DFT results

Compound; Space group; Method; Result
Mg2CdZn2Te5; I-4m2; r2SCAN with the gap of HSE06, with independent particles; "max. principal optical refractive index extrapolated to zero photon energy 2.52; WDD single-effective-oscillator energy Eo 5.0 eV"
Cu3Dy3Sb4; I-43d; r²SCAN; ΔHf -0.84 eV atom⁻¹
BaCuSb; P6_3/mmc; r2SCAN, harmonic; RMS displacement of Sb along one axis at 298 K (r2SCAN) 0.0931 Å
HfTiAl; P-3m1; Meep, on r2SCAN; "wire-grid PER at 365 nm 32.7 dB; wire-grid transmittance T at λ = 365 nm 66 %"